Simulation summary

gallium monoarsenide, interstitial Rh atom (Rhᵢ), ground-state configuration in each charge state by DD-r²SCAN => relaxation volume in charge state 0 10.0 Å^3, lower bound over defect orientations of the formation energy change per unit tensile biaxial strain in the (001) plane, defect charge 0 -85 meV/%, (dE_f/dε_∥)_max over orientations, (001) biaxial strain, tension positive, q = 0 8 meV/%, rate of change of the formation energy with uniaxial-stress tensile strain along [110], q = 0, lowest value over orientations -42 meV/%, strain derivative of the defect formation energy for uniaxial stress along [110] (tensile strain positive), charge state 0, maximum over defect orientations 16 meV/%
molybdenum monophosphide (No. 187), Oᵢ migration, rate-limiting transition state for 3D diffusion, O with 1 P and 1 Mo neighbors by DFT-r2SCAN (remark: rough, from a coarse k-mesh) => Ω_rel 11.1 Å^3